Computed values

r2SCAN+SOC predicts that a neutral In-on-Sn antisite in Rh6In3B2Sn2 (P-62m) (26-atom cell) has an average DOS within approximately ±0.4 eV of the Fermi level of 0.360 states/eV per atom.